DFT results

crystal; symmetry; case; theory; remark; result
ordered Hf0.75Zr0.25O2; I-42m; Ti substituting for Hf (Ti_Hf) (site 1 of 2), substituted fraction x = 1/6; MACE-MPA-0 (machine-learned potential); -; substitution energy E_sub 1.64 eV
SnGeSe2; Pmc21; sheet, 1 layer; HSE06@PBE; doubtful; E_vac − E_CBM 3.50 eV